Calculated properties

1. O vacancy with added N near the interface of monoclinic HfO2(001) on amorphous SiO2, 0.2 Å into the monoclinic HfO2 from interface 1: HSE06 (remark: one site in one model) net magnetic moment (spin only) in charge state +1 0.00 μB, nearest-neighbor distance of the N atom, to O, charge state +1 1.469 Å, IAO partial charge on N (charge state +1) -0.65 e
2. aqueous cleavage of the Si-N bond of Si(NH2)3-N(SiH3)2 (a cluster model of silicon nitride) by water (helped by NH4⁺), 3 further explicit waters, etchant at 1 mol/L, associative path: LC-ωPBE-D3(BJ)/SMD//B3LYP-D4 (remark: this method missed its lab check; the change with temperature is unreliable; probably overstates the barrier, as another protonated group would leave first; another path, with a much lower barrier, may be taken instead; ωB97M-V's Si-N barriers are far below those from measured etch rates) log10 of the Eyring rate constant per bond (s⁻¹) at 80 °C and 1 M etchant 1.3
3. polar orthorhombic HfO2 (space group Pca21), H_i, charge -1, C1 symmetry, local vibrational mode: the highest of 3: r2SCAN mode kinetic energy fraction on the defect H 0.98
4. MoO2F* dissociation to MoO2* + F* on O/Mo(110) with 10.7 O atoms/nm², 1.12 nm² cell: optB88-vdW//rev-vdW-DF2 (remark: the same calculation in rev-vdW-DF2 missed its lab check on clean surfaces' barriers; the layer rearranges into a higher form than its reference, and a lower one may exist; the layer has a lower arrangement that the search missed; the barrier may be too high, as the path starts above the reactants' lowest state; the surface itself rearranges) energy barrier for the surface reaction from the adsorbed initial state 2.11 eV, activation barrier for the back reaction starting from separately adsorbed products 1.02 eV
5. amorphous In-Ga-Zn oxide (In:Ga:Zn = 2:1:3), O atom (bonded to 3 In and 1 Ga; 2.75 Å from the defect) at an O vacancy holding two H (charge 0; as two H on metals; the missing O was bonded to 1 In and 2 Zn; nearest metals Zn at 2.2 Å, In at 2.2 Å, Zn at 2.4 Å, In at 2.9 Å and Zn at 3.2 Å): r2SCAN (remark: such values missed their lab check; a learned potential made the glass; the sign means little, as η is near 1) C_Q(¹⁷O) -2.98 MHz, EFG tensor asymmetry 0.97
6. YPd (space group Cmcm): TASK (remark: not checked against measurements) G/A (ballistic) across (001) 0.742 ×10¹⁵ S/m², G/A (ballistic) across (100) 0.579 ×10¹⁵ S/m², G/A (ballistic) across (010) 0.403 ×10¹⁵ S/m², G/A (ballistic) across (110) 0.580 ×10¹⁵ S/m², G/A (ballistic) across (101) 0.694 ×10¹⁵ S/m², G/A (ballistic) across (011) 0.698 ×10¹⁵ S/m²
7. substrate-free ZrO2 film with a thickness of 12 cation layers, cut parallel to the (011) plane of the polar Pca21 crystal, polar axis c, with 3 H2O taken up on each face and 1 × (H⁺ taken off on the positive face and H⁺ added on the negative face) per 38 Å² cell: PBEsol on r2SCAN+rVV10 geometries (remark: not checked against measurements; rough, as the bare film leaves this phase) H2O uptake energy per cell with respect to the clean slab (negative values favor uptake) -6.850 eV
8. gaseous Nb(OMe)2, name: dimethoxoniobium: PBE0-D3(BJ)//ωB97X-D3(BJ) (remark: the doublet is spin-contaminated, so the true gap may differ much) change in electronic energy from quartet to doublet 0.56 eV
9. ZrSn2 (space group Fddd), r2SCAN structure, axes a < b < c: r2SCAN + Boltzmann transport with a constant mean free path (remark: this method missed its lab check; the mean Hall coefficient's sign depends on the scattering that is assumed) ordinary RH (B ∥ a, B → 0, 295 K) 2.88 ×10⁻¹⁰ m³/C, initial slope dρ_H/dB of the ordinary Hall resistivity for B ∥ b at 295 K (negative if electron-like) 2.01 ×10⁻¹⁰ m³/C, low-field ordinary RH (295 K, H ∥ c) 0.851 ×10⁻¹⁰ m³/C, ordinary RH at 295 K (low-field limit, directional average, negative if electron-like) 1.92 ×10⁻¹⁰ m³/C
10. Si, nearest-neighbor Al_Si–Fe_i pair, charge 0, spin 3/2, about Cs symmetry, nucleus: Si with 4 Si at 2.36 to 2.42 Å and 1 Fe at 2.72 Å, 2.72 Å from the atom with the most spin, mean of 2 alike: PBEsol on HSE06 geometries site spin magnetisation (Voronoi-cell integration) 0.016 electrons
11. gas-phase dissociation GeCl(NMe2)⁺ → Ge(NMe2)⁺ + Cl: ωB97M-V//ωB97X-D3(BJ) (remark: not checked against measurements) ΔE_diss(0 K) 2.28 eV
12. WSi2 (space group I4/mmm), free-standing 0.44 nm diameter [001] nanowire, 9 atoms per repeat, as W3Si6: PBEsol on rescaled r2SCAN geometries (remark: partly reconstructed from the ideal cut) DOS at EF 0.633 states/(eV atom)